DFT results

Formula & Case & Method & Remark & Result \\
\hline
InGaZnO$_{4}$ in the amorphous state & O atom (neighbours Ga at 1.91 Å (which has 5 O), In at 2.16 Å (5 O), In at 2.17 Å (5 O), In at 2.22 Å (6 O)), quenched sample no. 4, free of defects, convolved with a 1 eV broadening function, energies calibrated on the observed peak of ZnO & r2SCAN with a full core hole & such values missed their lab check; a learned potential made the glass & onset of the O K-edge absorption (where the cross-section reaches 0.25 Mb) 532.22 eV; centroid of the O K-edge absorption (over 528 to 548 eV) 538.66 eV; peak energy of the O K-edge absorption (1st of 3 peaks) 534.0 eV; peak energy of the O K-edge absorption (2nd of 3 peaks) 536.6 eV; peak energy of the O K-edge absorption (3rd of 3 peaks) 541.4 eV \\
a-InGaZnO (In:Ga:Zn = 2:1:1) & O atom (neighbours In at 2.11 Å (which has 5 O), In at 2.12 Å (6 O), In at 2.21 Å (5 O), In at 2.32 Å (6 O)), quenched sample no. 4, free of defects, convolved with a 1 eV broadening function, energies calibrated on the observed peak of ZnO & LAK with a full core hole on r2SCAN geometries & such values missed their lab check; a learned potential made the glass & onset of the O K-edge absorption (where the cross-section reaches 0.25 Mb) 531.51 eV; centroid of the O K-edge absorption (over 528 to 548 eV) 538.14 eV; peak energy of the O K-edge absorption (1st of 2 peaks) 533.0 eV; peak energy of the O K-edge absorption (2nd of 2 peaks) 540.2 eV \\
a-InGaZnO (In:Ga:Zn = 3:1:2) & O atom (neighbours Zn at 1.90 Å (which has 4 O), In at 2.03 Å (6 O), In at 2.05 Å (6 O)), lower-energy rearrangement of defect-free quenched sample 4, with a broadening of 1 eV, photon energies calibrated to the peak measured for ZnO & r2SCAN with a full core hole & such values missed their lab check; a learned potential made the glass & onset of the O K-edge absorption (where the cross-section reaches 0.25 Mb) 531.58 eV; centroid of the O K-edge absorption (over 528 to 548 eV) 538.30 eV; peak energy of the O K-edge absorption (1st of 2 peaks) 533.2 eV; peak energy of the O K-edge absorption (2nd of 2 peaks) 539.1 eV \\
In$_{2}$O$_{3}$ in the amorphous state & O atom (of a hydroxyl; neighbours In at 2.16 Å (which has 5 O), In at 2.33 Å (5 O), In at 2.34 Å (6 O); H at 0.967 Å; 0.97 Å from the defect) at interstitial H (charge +1; as a hydroxyl; nearest metals In at 2.7 Å, In at 2.7 Å, In at 2.7 Å, In at 2.8 Å and In at 2.9 Å), broadening width 1 eV, energies corrected to reproduce the experimental peak in ZnO & LAK with a full core hole on r2SCAN geometries & such values missed their lab check; a learned potential made the glass & onset of the O K-edge absorption (where the cross-section reaches 0.25 Mb) 533.24 eV; centroid of the O K-edge absorption (over 528 to 548 eV) 539.23 eV; peak energy of the O K-edge absorption (1st of 3 peaks) 535.4 eV; peak energy of the O K-edge absorption (2nd of 3 peaks) 539.0 eV; peak energy of the O K-edge absorption (3rd of 3 peaks) 546.2 eV \\
a-InGaZnO (In:Ga:Zn = 4:2:3) & O atom (neighbours Ga at 1.87 Å (which has 4 O), In at 2.22 Å (6 O), In at 2.32 Å (6 O)), quenched sample no. 1, free of defects, convolved with a 1 eV broadening function, energies calibrated on the observed peak of ZnO & r2SCAN with a full core hole & such values missed their lab check; a learned potential made the glass & onset of the O K-edge absorption (where the cross-section reaches 0.25 Mb) 531.45 eV; centroid of the O K-edge absorption (over 528 to 548 eV) 537.84 eV; peak energy of the O K-edge absorption (1st of 2 peaks) 533.0 eV; peak energy of the O K-edge absorption (2nd of 2 peaks) 536.6 eV \\
amorphous In-Zn oxide (In:Zn = 1:1) & O atom (neighbours Zn at 1.93 Å (which has 4 O), In at 2.04 Å (5 O), In at 2.13 Å (6 O)), defect-free, quenched sample 1, 1 eV broadening, energy scale calibrated to ZnO's measured peak & r2SCAN with a full core hole & such values missed their lab check; a learned potential made the glass & onset of the O K-edge absorption (where the cross-section reaches 0.25 Mb) 531.28 eV; centroid of the O K-edge absorption (over 528 to 548 eV) 538.39 eV; peak energy of the O K-edge absorption (1st of 4 peaks) 533.0 eV; peak energy of the O K-edge absorption (2nd of 4 peaks) 534.9 eV; peak energy of the O K-edge absorption (3rd of 4 peaks) 537.0 eV; peak energy of the O K-edge absorption (4th of 4 peaks) 538.8 eV \\
In-Ga-O in the amorphous phase (In:Ga at. ratio 3:1) & O atom (neighbours In at 2.11 Å (which has 4 O), In at 2.19 Å (6 O), In at 2.27 Å (6 O), In at 2.45 Å (5 O); 2.59 Å from the defect) at an O vacancy (charge +2; the missing O was bonded to 3 In; nearest metals In at 2.3 Å, In at 2.5 Å, In at 2.6 Å, In at 2.6 Å and Ga at 3.5 Å), broadening width 1 eV, energies corrected to reproduce the experimental peak in ZnO & LAK with a full core hole on r2SCAN geometries & such values missed their lab check; a learned potential made the glass & onset of the O K-edge absorption (where the cross-section reaches 0.25 Mb) 530.57 eV; centroid of the O K-edge absorption (over 528 to 548 eV) 537.69 eV; peak energy of the O K-edge absorption (1st of 3 peaks) 533.4 eV; peak energy of the O K-edge absorption (2nd of 3 peaks) 535.4 eV; peak energy of the O K-edge absorption (3rd of 3 peaks) 538.9 eV \\
a-InGaZnO (In:Ga:Zn = 4:1:1) & O atom (neighbours Zn at 1.98 Å (which has 5 O), In at 2.13 Å (4 O), In at 2.16 Å (6 O), In at 2.22 Å (6 O); 2.96 Å from the defect) at an O vacancy (charge 0; the missing O was bonded to 2 In, 1 Ga and 1 Zn; nearest metals Ga at 1.3 Å, In at 2.0 Å, In at 2.4 Å, Zn at 2.5 Å and In at 3.5 Å), broadening width 1 eV, energies corrected to reproduce the experimental peak in ZnO & LAK with a full core hole on r2SCAN geometries & such values missed their lab check; a learned potential made the glass & onset of the O K-edge absorption (where the cross-section reaches 0.25 Mb) 531.36 eV; centroid of the O K-edge absorption (over 528 to 548 eV) 538.60 eV; peak energy of the O K-edge absorption (1st of 5 peaks) 533.4 eV; peak energy of the O K-edge absorption (2nd of 5 peaks) 535.6 eV; peak energy of the O K-edge absorption (3rd of 5 peaks) 537.6 eV; peak energy of the O K-edge absorption (4th of 5 peaks) 539.4 eV \\